DFT results

Crystal, System, Method, Remark, ⁶³Cu quadrupole coupling constant C_Q [MHz]
sapphire (Al2O3), "N-Cu pair (N_O–Cu_i), charge +3, spin 3/2, about C1 symmetry, nucleus: Cu with 5 O at 1.91 to 1.98 Å, 1 N at 1.93 Å and 1 Al at 2.28 Å, part of the defect, 1.93 Å from the atom with the most spin", PBEsol on HSE06 geometries, not checked against measurements, 26.3